{"compound": "Mo₆NiS₈", "space_group": "R3̄, rhombohedral", "system": "at 8 GPa", "method": "DFT (PBEsol)", "magnetic moment [μB per atom]": 0.00}